Computed values

compound, theory, remark, energy of the defect at the boundary minus that of the same defect in bulk NiSi [eV]
diffusion of the pair of substitutional Mo and a vacancy on Ni sites along the (110) twin boundary in MnP-type NiSi, r²SCAN, not checked against measurements, -0.96